First-principles data

With r²SCAN+rVV10, we obtain for CoCp2 adsorbed on bare bixbyite In2O3(111) (molecular adsorption, coverage 0.56 nm⁻²) (remark: a self-trapped state could be lower; the gap nearly closes, so it's sensitive to the cell and method) a shortest nonbonded H···O distance between adsorbate H and surface O of 1.89 angstrom, a maximum change in Co–C bond length upon adsorption of -0.096 angstrom, a largest change in carbon-carbon bond length on adsorption of 0.023 angstrom and a maximum change in C–H bond length upon adsorption of 0.017 angstrom.
With r²SCAN+rVV10, we obtain for acetylacetone (enol) adsorbed on α-cristobalite SiO2(101) with 4.9 OCH3 per nm² (molecular adsorption, coverage 0.61 nm⁻²) (remark: distant slab atoms move, so it may depend on the cell's size) a shortest nonbonded H···O distance between adsorbate H and surface O of 2.38 angstrom.